{"formula": "(101)-oriented Ba2 Bi1 surface", "sg": "I4/mmm", "xc": "r2SCAN+rVV10", "electron work function [eV]": 2.27}
{"formula": "O13 Sr2 Ti6", "sg": "C2/m", "xc": "r2SCAN+U", "net magnetic moment μ [Bohr magnetons per atom]": 0.00}
{"formula": "Cs1 Cu8 Ge8 Tb3", "sg": "P4/mmm", "xc": "r²SCAN", "remark": "4f moments left out", "net magnetic moment μ [Bohr magnetons per atom]": 0.00}
{"formula": "(114)-oriented Al1 Ga1 Sb2 surface", "sg": "P-4m2", "xc": "r2SCAN+rVV10", "specific surface energy [J/m²]": 0.73}
{"formula": "(010)-oriented Pd1 S1 Sb1 surface", "sg": "Pca2_1", "case": "slab: large", "xc": "r²SCAN", "H adsorption energy (r2SCAN) [eV]": 0.34, "r2SCAN Ead(OOH) [eV]": 4.24, "E_ads(H) − E_ads(OOH) (r²SCAN) [eV]": -3.90}
{"formula": "YCu", "sg": "Cmcm", "case": "(010) surface", "xc": "r²SCAN", "specific surface energy [J/m²]": 0.98}
{"formula": "Hg1 O32 Sr23 Zr4", "sg": "Cmmm", "xc": "PBE0", "mean atomic volume [Å³ per atom]": 17.2}
{"formula": "Gd2 Na1 O2", "sg": "I4/mmm", "xc": "r2SCAN+rVV10", "maximum on-site magnetic moment [μB]": 6.89, "volume magnetization μ0M [T]": 0.00, "magnitude of the spin polarisation of the Fermi-level density of states [%]": 0.00, "energetic preference for ferromagnetism over the lowest-lying alternative ordering [meV per magnetic atom]": -23}